We ran r2SCAN+rVV10 on Rb2Al2Sb3 [C2/m, #12] and found that its ρ is 4.13 g cm⁻³, its decomposition energy (negative if stable) is 56 meV/atom, its cohesion energy is 2.91 eV atom⁻¹ and its density of states at the Fermi energy is 0.21 per eV per atom.